First-principles data

rev-vdW-DF2 predicts that the band of the antisymmetric C-H stretch of CH3 bonded to N (2 modes per cell) at the reacting site after the step O-HfCl3* + Me2NNH2 → O-HfCl2(NHNMe2)* + HCl (earlier: HfCl4 binds at O-H and loses Cl as HCl) on hydroxylated α-cristobalite SiO₂(101) (single silanols, 4.9 OH/nm²) (1.6 nm² per periodic cell) (remark: the product may have lower forms) has a mean length of the bonds involved in the stretch of 1.097 Å.